First-principles data

[r2SCAN + T-matrix and Boltzmann transport] wurtzite gallium nitride in #186, silicon interstitial, +2 charge state, 1 × 10²⁰ defects per cm³, excluding scattering by free carriers, isotropic average (remark: this method missed its lab check on dopants that give free carriers; the defect's scattering is probably a little low; its structure depends on the supercell's size): lattice thermal conductivity reduction at room temperature = 57 %, excess thermal resistivity at room temperature = 5.6 m K/kW
[PBEsol (partly with r2SCAN force constants) + T-matrix and Boltzmann transport] 4H-silicon carbide, tantalum substituting for carbon, off-center Ta_C at the k site of the 4H polytype, q = +2, 1 unpaired electron, 1×10²⁰ defects cm⁻³, without phonon-carrier scattering, isotropic average (remark: the same calculation in r2SCAN missed its lab check on dopants that give free carriers; the defect's scattering is probably a little low; leaves out scattering by the defect's spin or reorientation; from a small supercell, whose images affect the defect strongly): lattice thermal conductivity reduction at room temperature = 80 %, excess thermal resistivity at room temperature = 9.4 m K/kW